Crystal, Symmetry, Case, Method, Remark, Result, experiment
sodium scandium fluoride Na3ScF6, P21/c, -, HSE06, -, calculated smallest direct gap 9.173 eV, -
InBNP, Cm, "(010) surface, 7.5 Å film", PBEsol, -, ionization energy 4.76 eV, -
β-ZrSi, -, "Mn-on-Zr substitution, 1 in 12", PBEsol, -, substitution energy 2.70 eV, -
thallium fluoride TlF, Pmmn, -, SevenNet-0 (machine-learned potential), doubtful: it relaxed to a cell whose proportions differ from the given one's by over 8%, formation energy -1.71 eV/atom, "TlF (rhomb, Pbcm): formation enthalpy -325.5 kJ/mol (298 K)"
magnesium hafnium oxide Mg2HfO4, C2/m, "(1 0 0) surface, 5.3 Å film", LDA, doubtful: it includes the strain energy of another functional's geometry, surface energy 0.96 J/m2, -
TiNiAl6 intermetallic, C2, -, r²SCAN, -, mean distance from Ti to its 12 nearest neighbours 2.776 Å, -
YAlCO, P63mc, "(11-20) surface, 6.9 Å film", PBEsol, -, electron affinity 1.96 eV, -
iridium nickel silver oxide IrNi2AgO6, R3, -, PBEsol, doubtful, shear modulus (Hill average) 36.18 GPa; Young's modulus (Hill average) 100.9 GPa; elastic constant C11 267.0 GPa; elastic constant C12 149.8 GPa; elastic constant C13 117.7 GPa; elastic constant C33 178.3 GPa, -
strontium tungsten oxide SrW4O12, Im-3m, "neutral native O interstitial, 34-atom cell", r²SCAN, -, density of states within about 0.4 eV of the Fermi level 0.370 states/eV per atom, -
1T-TaS2, -, -, HSE06+D3(BJ), -, density of states within about 0.4 eV of the Fermi level 0.361 states/eV per atom, -
V5Cr3 intermetallic, -, "(110)-cut slab, about 8 Å thick, with Ti for the outermost Cr", MS1, -, work function 4.63 eV, -
Cd5MgSTe5, P3m1, "Se-on-S substitution, 1 in 4", HSE06, -, calculated widest gap near the Fermi level 1.587 eV; calculated gap between filled and empty levels 1.587 eV, -